At the r²SCAN level, the (110) surface plane of β-Pd3Mg (outermost layer a half layer of Pd, subsurface MgPd) shows a half the trace of the surface stress tensor (tensile positive) of 1.6 N/m.
At the r2SCAN+U level, the (001) surface plane of Ta2MnCa2O8 (space group C2/c) (outermost layer a half layer of O, subsurface 2 O, O, Ca2MnTa2, O, 2 O, 2 O and 2 O) shows an E_surf of 0.8 J/m2.
According to r2SCAN with HSE06 band edges, the point defect Zn_Ga in Ga2MgSiAs4 (space group I-42m) has a (0/−) defect level above the top of the valence band of 0.04 eV and a (0/−) defect level below the bottom of the conduction band of 1.51 eV.
At the r2SCAN with HSE06 band edges level, the point defect V_N in hafnium(IV) nitride (space group C2/m) (Wyckoff 4i, x = 0.15, y = 0, z = 0.34, growth conditions giving the defect its lowest formation energy) (remark: further charges may be stable) shows a ΔEf(q = +3) with the Fermi energy at the VBM of -2.91 eV and a ΔEf(q = +2) with the Fermi energy at the VBM of -1.69 eV.
At the r2SCAN with HSE06 band edges level, the point defect V_Be in beryllium sulphide (space group R3m) (site 3a: 0 0 0.68) (remark: further charges may be stable) shows a (−/2−) defect level above the top of the valence band of 1.85 eV and a (−/2−) defect level below the bottom of the conduction band of 2.25 eV.
According to r2SCAN+U, the (10-14) surface of AgV(SO4)2 (space group R-3) (ending in O over O and O) has a magnetization integrated within the sphere around each topmost V atom of 1.53 μ_B.
According to r2SCAN+rVV10 with HSE06 band edges, the point defect V_P in Sn2Zn2As3P (space group C2) (in the growth environment that most promotes this defect) (remark: further charges may be stable) has a ΔEf(q = +1) with the Fermi energy at the VBM of 1.48 eV, a ΔEf(q = 0) with the Fermi energy at the VBM of 1.38 eV, a ΔEf(q = -1) with the Fermi energy at the VBM of 1.94 eV, a ΔEf(q = -2) with the Fermi energy at the VBM of 3.52 eV and a ΔEf(q = -3) with the Fermi energy at the VBM of 4.83 eV.
According to r²SCAN, the (100) surface of Na2PdCl4 (space group P4/ncc) (ending in Cl over Na) has a calculated Eg,surf of 1.46 eV.
At the r2SCAN+rVV10 level, the hafnium–tellurium anti-site defect pair in Hf3Te2 (space group I4/mmm) (charge: 0) shows a formation energy of a close antisite pair of 3.55 eV.
According to r²SCAN, a random alloy of Gd0.25Y1.75WO6 (space group P212121) has an average Gd–O bond length of 2.36 Å and an average Y–O bond length of 2.33 Å.
According to HSE06, Sn on In's site next to interstitial F in bixbyite In2O3 (space group Ia-3) (remark: Sn_In–F_i(+1) is lower with its parts further apart; F_i(+1) can rearrange into a lower defect; F_i can rearrange into a lower defect) has a binding energy of the complex (Fermi level at the host's own trapped hole's level, isolated defects minus complex) of -0.26 eV.
According to HSE06, a configurationally random alloy of LaxY1−xScO3 (x = 0.125) (space group Pnma) has a calculated band-gap energy of 6.1 eV.